Computed values

gas-phase dissociative electron attachment e⁻ + AlMe2Ph → AlMePh⁻ + CH3 by r²SCAN-D4//ωB97X-D3(BJ) (remark: not checked against measurements) -> thermochemical reaction threshold ΔE(0 K) 2.34 eV
gas-phase dissociative electron attachment e⁻ + GaCl3(OMe2) → GaCl2(OMe2)⁻ (as loosely held pieces) + Cl by r²SCAN-D4//ωB97X-D3(BJ) (remark: not checked against measurements) -> thermochemical reaction threshold ΔE(0 K) 1.91 eV
the gas-phase ion-pair formation e⁻ + Ir(allyl)(CO)3 → Ir(allyl)(CO)2⁻ + CO⁺ + e⁻ by B2GP-PLYP-D3(BJ)//ωB97X-D3(BJ) (remark: not checked against measurements) -> thermochemical reaction threshold ΔE(0 K) 14.33 eV
the gas-phase dissociative electron attachment e⁻ + SnMe2(NH2)2 → SnMe2(NH2) + NH2⁻ by B2GP-PLYP-D3(BJ)//ωB97X-D3(BJ) (remark: not checked against measurements) -> thermochemical reaction threshold ΔE(0 K) 2.53 eV
the gas-phase dissociative ionization e⁻ + Htfac → CH3C(O)CHCCF3 + OH⁺ + 2 e⁻, parent molecule: trifluoroacetylacetone (enol) by PBE0-D3(BJ)//ωB97X-D3(BJ) -> thermochemical reaction threshold ΔE(0 K) 18.09 eV
the gas-phase dissociative ionization e⁻ + AlFCl → AlCl⁺ + F + 2 e⁻ by ωB97M-V//ωB97X-D3(BJ) (remark: not checked against measurements) -> thermochemical reaction threshold ΔE(0 K) 13.71 eV
gas-phase DEA channel CH₃CHFCH₃ + e⁻ → CH₃CHF + CH₃⁻, parent molecule: 2-fluoropropane by B2GP-PLYP-D3(BJ)//ωB97X-D3(BJ) (remark: not checked against measurements) -> thermochemical reaction threshold ΔE(0 K) 3.83 eV
the gas-phase ion-pair formation e⁻ + TiCpH3 → TiH3⁺ (rearranged) + Cp⁻ + e⁻ by B2GP-PLYP-D3(BJ)//ωB97X-D3(BJ) (remark: not checked against measurements) -> thermochemical reaction threshold ΔE(0 K) 9.33 eV
gas-phase dissociative electron attachment e⁻ + GaMe2(dmp) → GaMe(dmp) + CH3⁻, dmp: 3-dimethylaminopropyl by r²SCAN-D4//ωB97X-D3(BJ) (remark: not checked against measurements) -> thermochemical reaction threshold ΔE(0 K) 3.17 eV
the gas-phase dissociative electron attachment e⁻ + Si(nBu)Cl2 → SiCl2⁻ + nBu by CCSD(T)//ωB97X-D3(BJ) (remark: not checked against measurements) -> thermochemical reaction threshold ΔE(0 K) 0.75 eV
gas-phase dissociative ionization e⁻ + n-C6H14 → CH3CH2CHCH2CH2CH3 + H⁺ + 2 e⁻, parent molecule: hexane by ωB97M-V//ωB97X-D3(BJ) -> thermochemical reaction threshold ΔE(0 K) 17.62 eV
the gas-phase dissociative electron attachment e⁻ + WBr → W⁻ + Br by B2GP-PLYP-D3(BJ)//ωB97X-D3(BJ) (remark: not checked against measurements) -> thermochemical reaction threshold ΔE(0 K) 2.74 eV
the gas-phase dissociative ionization e⁻ + LuF3 → LuF2 + F⁺ + 2 e⁻ by CCSD(T)//ωB97X-D3(BJ) (remark: not checked against measurements) -> thermochemical reaction threshold ΔE(0 K) 23.80 eV
the gas-phase dissociative ionization e⁻ + P(SH) → P + SH⁺ + 2 e⁻ by r²SCAN-D4//ωB97X-D3(BJ) (remark: not checked against measurements; a ground state's spin is unsure) -> thermochemical reaction threshold ΔE(0 K) 13.22 eV
electron-induced dipolar dissociation of gaseous GeF₄(NH₃) into F⁻ and GeF₃(NH₃)⁺ by B2GP-PLYP-D3(BJ)//ωB97X-D3(BJ) (remark: not checked against measurements) -> thermochemical reaction threshold ΔE(0 K) 8.90 eV
gas-phase dissociative electron attachment e⁻ + SiCl(NHMe) → SiCl + NHMe⁻ by r²SCAN-D4//ωB97X-D3(BJ) (remark: not checked against measurements) -> thermochemical reaction threshold ΔE(0 K) 3.82 eV
gas-phase DEA channel W(NH₂)₂ + e⁻ → W(NH₂) + NH₂⁻ by PBE0-D3(BJ)//ωB97X-D3(BJ) (remark: not checked against measurements; a ground state's spin is unsure) -> thermochemical reaction threshold ΔE(0 K) 3.59 eV
gas-phase DI channel e⁻ + GaFBr₂ → 2e⁻ + GaBr₂⁺ + F by r²SCAN-D4//ωB97X-D3(BJ) (remark: not checked against measurements) -> thermochemical reaction threshold ΔE(0 K) 12.99 eV
gas-phase dissociative ionization e⁻ + AlMe2(NMe2) → AlMe(NMe2) + CH3⁺ + 2 e⁻ by CCSD(T)//ωB97X-D3(BJ) (remark: not checked against measurements) -> thermochemical reaction threshold ΔE(0 K) 13.37 eV
the gas-phase dissociative electron attachment e⁻ + ScBr2(NH2) → ScBr2 + NH2⁻ by B2GP-PLYP-D3(BJ)//ωB97X-D3(BJ) (remark: not checked against measurements) -> thermochemical reaction threshold ΔE(0 K) 3.82 eV
gas-phase dissociative electron attachment e⁻ + Hf(OMe)3 → Hf(OMe)2 + OCH3⁻ by PBE0-D3(BJ)//ωB97X-D3(BJ) (remark: not checked against measurements) -> thermochemical reaction threshold ΔE(0 K) 3.47 eV
the gas-phase dissociative electron attachment e⁻ + SiOCl(OH) → SiCl(OH) + O⁻ by PBE0-D3(BJ)//ωB97X-D3(BJ) (remark: not checked against measurements) -> thermochemical reaction threshold ΔE(0 K) 4.04 eV
the gas-phase dissociative ionization e⁻ + GeH2(NMe2)2 → GeH(NMe2)2⁺ + H + 2 e⁻ by ωB97M-V//ωB97X-D3(BJ) (remark: not checked against measurements) -> thermochemical reaction threshold ΔE(0 K) 9.25 eV
the gas-phase dissociative ionization e⁻ + Hf(EtCp)(NMe2)2 → Hf(NMe2)2 + EtCp⁺ + 2 e⁻ by PBE0-D3(BJ)//ωB97X-D3(BJ) (remark: not checked against measurements; a ground state's spin is unsure) -> thermochemical reaction threshold ΔE(0 K) 12.05 eV
gas-phase dissociative ionization e⁻ + Zr(iPr)(OMe)3 → Zr(iPr)(OMe)2⁺ (rearranged) + OCH3 + 2 e⁻ by ωB97M-V//ωB97X-D3(BJ) (remark: not checked against measurements) -> thermochemical reaction threshold ΔE(0 K) 10.47 eV
the gas-phase dissociative ionization e⁻ + S(O)H → SO⁺ + H + 2 e⁻ by PBE0-D3(BJ)//ωB97X-D3(BJ) (remark: not checked against measurements) -> thermochemical reaction threshold ΔE(0 K) 12.97 eV
gas-phase ion-pair formation e⁻ + PH(OMe) → P(OMe)⁺ + H⁻ + e⁻ by ωB97M-V//ωB97X-D3(BJ) (remark: not checked against measurements) -> thermochemical reaction threshold ΔE(0 K) 10.19 eV
gas-phase EI fragmentation pathway PtOBr + e⁻ → PtBr + O⁺ + 2e⁻ by CCSD(T)//ωB97X-D3(BJ) (remark: not checked against measurements; a large triples correction; a ground state's spin is unsure) -> thermochemical reaction threshold ΔE(0 K) 17.49 eV
dissociative (e,2e) ionization of gas-phase ZrF₄(OH₂) to H₂O⁺ and neutral ZrF₄ by r²SCAN-D4//ωB97X-D3(BJ) (remark: not checked against measurements) -> thermochemical reaction threshold ΔE(0 K) 13.05 eV
gas-phase dissociative ionization e⁻ + EtOH → OEt + H⁺ + 2 e⁻, parent molecule: ethanol by ωB97M-V//ωB97X-D3(BJ) (remark: a structure keeps a stray imaginary mode) -> thermochemical reaction threshold ΔE(0 K) 17.77 eV
gas-phase dissociative electron attachment e⁻ + HfCp(OH)3 → Hf(OH)3 + Cp⁻ by B2GP-PLYP-D3(BJ)//ωB97X-D3(BJ) (remark: not checked against measurements) -> thermochemical reaction threshold ΔE(0 K) 2.41 eV
dissociative (e,2e) ionization of gas-phase AlH(PH₃) to PH₃⁺ and neutral AlH by r²SCAN-D4//ωB97X-D3(BJ) (remark: not checked against measurements) -> thermochemical reaction threshold ΔE(0 K) 10.05 eV